r2SCAN on HSE06 geometries predicts that the iron-zinc pair (Fe_Ga–Zn_Ga) in gallium nitride (GaN) (charge 0, spin 2, about C1 symmetry, nucleus: Ga with 4 N at 1.94 to 1.97 Å, 3.21 Å from the atom with the most spin) (remark: the isotropic part lacks core polarization; in a test radical the isotropic part was over 25% off the all-electron value) has a ⁶⁹Ga isotropic hyperfine coupling of 14.3 MHz and a Ga-69 dipolar hyperfine constant A_dip (A∥ = A_iso + 2A_dip) of 1.43 MHz.

DD-PBE0 on HSE06 geometries predicts that the sulfur-zinc pair (S_O–Zn_Ga) in beta-Ga2O3 (charge 0, spin 1/2, on the Ga site with 4 O at a mean 1.84 Å and the O site with 3 Ga at a mean 1.91 Å, about Cs symmetry, nucleus: Ga with 4 O at 1.83 to 1.88 Å, 3.21 Å from the atom with the most spin, mean of 2 alike) (remark: this charge is never the stable one; the isotropic part lacks core polarization) has a ⁶⁹Ga isotropic hyperfine coupling of -13.2 MHz and a Ga-69 dipolar hyperfine constant A_dip (A∥ = A_iso + 2A_dip) of 0.33 MHz.

DD-PBE0 on HSE06 geometries predicts that the carbon-vacancy pair (C_As–v_As) in gallium arsenide (GaAs) (charge -1, spin 1/2, about C1 symmetry, nucleus: Ga with 4 As at 2.45 to 2.48 Å, 4.09 Å from the atom with the most spin) (remark: this charge is never the stable one; the isotropic part lacks core polarization) has a ⁶⁹Ga isotropic hyperfine coupling of 170 MHz and a Ga-69 dipolar hyperfine constant A_dip (A∥ = A_iso + 2A_dip) of 5.51 MHz.